* InZr₂HfB (P4/mmm): r²SCAN N(EF) 0.51 per eV per atom
* Ta3NbC4 (Cmmm): r²SCAN principal EFG component Vzz at the Nb site -0.21 ×10²¹ V/m², EFG asymmetry parameter η at the Nb site 0.77, Nb quadrupolar coupling magnitude 1.60 MHz, max. NQR freq. (Nb) 0.253 MHz
* PdAg2Au (F-43m): r²SCAN PDOS(EF) of palladium 4d orbitals per eV per atom of Pd 0.27, PDOS(EF) of silver 4d orbitals per eV per atom of Ag 0.041, PDOS(EF) of gold 5d orbitals per eV per atom of Au 0.062
* Au₂CaF₈ (Pnnm): r²SCAN computed smallest direct band-gap energy Eg,dir 3.04 eV, computed energy gap including spin-orbit interaction 2.84 eV